Simulation summary

Calculations on one impact of a neutral 25 eV Xe atom on p(2×2)-reconstructed Si(100) (initially bare, buckled dimers) after an uptake of 10.2 Cl atoms nm⁻² (straight down the normal, aimed 1.55 Å off the Cl atom sitting 0.7 Å below the top and 1.81 Å off the Cl atom sitting 1.9 Å below the top, slab at 0 K, depth measured downward from the host's highest atom, negative above) with r2SCAN molecular dynamics (remark: one trajectory, not a mean) yield a distance from the projectile to the nearest atom at 1.3 fs of 4.08 angstrom, a distance from the projectile to the nearest atom at 11.6 fs of 3.51 angstrom, a distance from the projectile to the nearest atom at 22.3 fs of 2.95 angstrom, a distance from the projectile to the nearest atom at 33.3 fs of 2.48 angstrom, a distance from the projectile to the nearest atom at 44.9 fs of 2.29 angstrom and a distance from the projectile to the nearest atom at 57.9 fs of 2.58 angstrom.
Calculations on one impact of a neutral 25 eV Ar atom on β-Si3N4(0001) with 6.0 NH2/nm² and 6.0 NH/nm², then 5.3 HCl/nm² added (incident along the normal, on a line that passes 1.56 Å from Cl 2.5 Å above the top and 0.60 Å from H 0.7 Å above the top, slab at 0 K, depths below the host's highest atom, negative above it) with r2SCAN molecular dynamics (remark: one trajectory, not a mean) yield a distance from the projectile to the nearest atom at 1.2 fs of 3.67 angstrom, a distance from the projectile to the nearest atom at 7.1 fs of 3.09 angstrom, a distance from the projectile to the nearest atom at 13 fs of 2.56 angstrom, a distance from the projectile to the nearest atom at 19 fs of 2.15 angstrom, a distance from the projectile to the nearest atom at 25.3 fs of 2.02 angstrom and a distance from the projectile to the nearest atom at 32.1 fs of 2.28 angstrom.